Calculated properties

Compound & Symmetry & System & Theory & Remark & Result \\
\hline
MnAl2 & Fddd, orthorhombic & - & r2SCAN & - & density of states within about 0.4 eV of the Fermi level 0.603 states/eV per atom; spin polarisation near the Fermi level -43.76 %; largest spin moment on one atom 2.747 μB \\
Mg2Ir5CoB2 & P4/mbm, tetragonal & - & optB88-vdW & - & density of states within about 0.4 eV of the Fermi level 0.573 states/eV per atom; spin polarisation near the Fermi level -29.13 %; largest spin moment on one atom 1.744 μB \\
PtAu4 & I4/m, tetragonal & neutral antisite Au on the Pt sublattice, 30-atom supercell & PBEsol & - & density of states within about 0.4 eV of the Fermi level 0.338 states/eV per atom \\
UCrC2 & Pnma, orthorhombic & substitutional Si impurity at the C site (6-fold site), substituted fraction x = 1/16 & r2SCAN+rVV10 & - & density of states within about 0.4 eV of the Fermi level 0.939 states/eV per atom \\
Sr2Rh4Sn3Sb & C222, orthorhombic & substitutional Pb impurity at the Sn site (5-fold site), substituted fraction x = 1/9 & MS-PBEl & - & density of states within about 0.4 eV of the Fermi level 0.545 states/eV per atom \\
Zr6AuSn & Pm-3, cubic & substitutional Sb impurity at the Sn site, substituted fraction x = 1/4 & r2SCAN+SOC & - & density of states within about 0.4 eV of the Fermi level 0.790 states/eV per atom \\
Sc4SbBi3 & P2/c, monoclinic & substitutional Pb impurity at the Sc site (next to 5 Bi and 1 Sb), 4.17% Pb doping & LDA & - & density of states within about 0.4 eV of the Fermi level 0.230 states/eV per atom \\
Ba3Pt7Ga2 & C2/m, monoclinic & - & PBEsol & doubtful: it relaxed to a cell whose proportions differ from the given one's by over 8% & density of states within about 0.4 eV of the Fermi level 0.397 states/eV per atom; shear modulus (Hill average) 51.15 GPa; Young's modulus (Hill average) 134.6 GPa; elastic constant C11 193.9 GPa; elastic constant C12 79.04 GPa; elastic constant C13 87.33 GPa \\
CaIn5O8 & F-43m & - & HSEsol & doubtful: the k-mesh, or the interpolation on it, may be too coarse & density of states within about 0.4 eV of the Fermi level 0.093 states/eV per atom \\
Nb2NiAl3 & P63/mmc & - & SOGGA & - & density of states within about 0.4 eV of the Fermi level 0.504 states/eV per atom \\
Ru2Co7Cu7 & P3m1 & Ir substituting for Co (site 5 of 7), 14.3% Ir & optB88-vdW & - & density of states within about 0.4 eV of the Fermi level 0.853 states/eV per atom; spin polarisation near the Fermi level -31.72 %; net spin moment of the cell 8.95 μB; largest spin moment on one atom 1.646 μB \\
ZrNi4Ga & F-43m & Pb substituting for Ga, 1 in 4 & LDA & - & density of states within about 0.4 eV of the Fermi level 0.864 states/eV per atom \\
YRhAuAg & Pmmm, orthorhombic & substitutional Cd impurity at the Ag site, substituted fraction x = 1/8 & r2SCAN-L & - & density of states within about 0.4 eV of the Fermi level 0.329 states/eV per atom \\
B2 nickel monoaluminide & - & substitutional Sc impurity at the Ni site, substituted fraction x = 1/16 & PBEsol & - & density of states within about 0.4 eV of the Fermi level 0.503 states/eV per atom \\
Ti5Co3 & P4/mmm, tetragonal & substitutional Ni impurity at the Co site (13-fold site), substituted fraction x = 1/12 & r2SCAN & - & density of states within about 0.4 eV of the Fermi level 0.779 states/eV per atom; spin polarisation near the Fermi level 15.50 %; net spin moment of the cell 7.446 μB; largest spin moment on one atom 1.370 μB \\
MgPt2In & P4/mmm, tetragonal & substitutional Zn impurity at the In site, substituted fraction x = 1/8 & HSE06 & - & density of states within about 0.4 eV of the Fermi level 0.211 states/eV per atom \\
hcp Fe & P63/mmc & - & LDA & - & density of states within about 0.4 eV of the Fermi level 1.294 states/eV per atom \\
ordered Hf1.5Zr0.5Rh & P4/mmm, tetragonal & neutral Hf vacancy (13-fold site), 24-atom supercell & r2SCAN & - & density of states within about 0.4 eV of the Fermi level 0.794 states/eV per atom \\
Y3Ge5 & P-62c & Lu substituting for Y, 1 in 12 & HSE03 & - & density of states within about 0.4 eV of the Fermi level 0.259 states/eV per atom \\
MgY6Ru5 & C2/m & Ag substituting for Ru (site 3 of 3), 1 in 10 & optPBE-vdW & - & density of states within about 0.4 eV of the Fermi level 0.562 states/eV per atom \\
Mo2GaC MAX phase & P6_3/mmc, hexagonal & substitutional Co impurity at the Ga site, substituted fraction x = 1/8 & HSE06 & - & density of states within about 0.4 eV of the Fermi level 0.435 states/eV per atom; spin polarisation near the Fermi level -6.44 %; net spin moment of the cell 3.168 μB; largest spin moment on one atom 2.469 μB \\
Ba4GeP & P4/mmm, tetragonal & substitutional As impurity at the P site, substituted fraction x = 1/4 & LDA & - & density of states within about 0.4 eV of the Fermi level 0.937 states/eV per atom \\
Ti2HfIr2CoGa2 & P-4m2, tetragonal & - & LDA & - & density of states within about 0.4 eV of the Fermi level 0.755 states/eV per atom \\
CaTiNbIr2 & I-4m2 & - & HSE06 & - & density of states within about 0.4 eV of the Fermi level 0.496 states/eV per atom \\